Calculated properties

With derived from the RPA on the volume (on r2SCAN's orbitals), we obtain for Ga2GeO5 (Pnnm, No. 58) a density by the RPA of 4.95 g/cm³. When it is measured, the density is 4.98 g/cm³.